Simulation summary

diamond cubic Si (space group Fd-3m), Cu on Si's site, charge 0, spin 1/2, about Cs symmetry, nucleus: Si with 4 Si at 2.34 to 2.36 Å, 2.34 Å from the atom with the most spin, mean of 2 alike
functional: hybrid DFT (HSE06)
remark: not the lowest state that a search found; not HSE06's ground state; may be spin-contaminated; sensitive to the k-mesh; the isotropic part lacks core polarization
²⁹Si principal hyperfine coupling constant (smallest in magnitude): -3.48 MHz
²⁹Si hyperfine parameter A_2 (principal values ordered by magnitude): -4.69 MHz
²⁹Si principal hyperfine coupling constant of largest magnitude: -17.6 MHz